Computed values

uncovered Pt(111) substrate, one impact of a neutral 6.8 eV Xe atom, θ_i = 45° from the normal, impact parameters b_1 = 0.92 Å and b_2 = 1.05 Å (both top-layer Pt), T_s = 0 K, depth = 0 at the topmost host atom, negative above by r2SCAN molecular dynamics (remark: one trajectory, not a mean) -> depth of the projectile (at 1.3 fs) -4.42 Å, depth of the projectile (at 24 fs) -3.90 Å, depth of the projectile (at 44.4 fs) -3.44 Å, depth of the projectile (at 64.9 fs) -2.98 Å, depth of the projectile (at 85.6 fs) -2.52 Å, depth of the projectile (at 107.4 fs) -2.10 Å
uncovered W(110) substrate, one impact of a neutral 5 eV H atom, incident perpendicular to a 0 K slab, targeted 0.1 Å from the uppermost W atom, undeflected path passing 0.10 Å from a top W atom and 1.48 Å from one 2.1 Å below the top, depths positive below and negative above the uppermost host atom by r2SCAN molecular dynamics (remark: one trajectory, not a mean; leaves out the loss to the electrons, which may be larger) -> depth of the projectile (at 0.3 fs) -2.86 Å, depth of the projectile (at 2.2 fs) -2.22 Å, depth of the projectile (at 3.9 fs) -1.59 Å, depth of the projectile (at 5.9 fs) -1.09 Å, depth of the projectile (at 6.8 fs) -1.22 Å, depth of the projectile (at 8.7 fs) -1.86 Å